First-principles data

When InAlZnO4 (indium aluminum zinc oxide) (R3m, no. 160) is calculated with HSE06, the theoretical smallest direct gap is 3.603 eV. When LaYTi2S6 (lanthanum yttrium titanium sulfide) (Fm-3m, no. 225) is calculated with revPBE, the mean atomic volume is 21.3 Å3/atom.